Calculated properties

## wurtzite gallium nitride, Fe interstitial (Fe$_\text{i}$), charge +3, spin 5/2, about C3v symmetry, nucleus: Ga with 4 N at 1.93 to 2.05 Å, 3.99 Å from the atom with the most spin, mean of 3 alike
DD-PBE0 on HSE06 geometries results
remark: the isotropic part lacks core polarization
isotropic hf interaction constant a of ⁶⁹Ga: 10.4 MHz
Ga-69 dipolar hyperfine constant A$_{dip}$ (A∥ = A$_{iso}$ + 2A_dip): 2.00 MHz